| Compound | Space group | Method | Result |
|---|---|---|---|
| TmHg3 | P63/mmc | r2SCAN | formation energy per atom -0.4 eV/atom |
| SrNi2F6 | Fm-3m | r²SCAN+U | largest local moment 1.72 Bohr magnetons; magnetic polarization J 0.00 T; FM stabilisation energy against the most favourable competing order -84 meV per magnetic atom |
| Mn2NaO6Sc | Pmmn | r2SCAN | net spin moment 0.0 Bohr magnetons per atom |
| HfNi3 | R-3m | r2SCAN | D_calc 11.70 g/cc; energy above the lowest-energy combination of other phases -57 meV atom⁻¹; cohesion energy 5.58 eV/atom; N(E_F) 0.24 per eV per atom |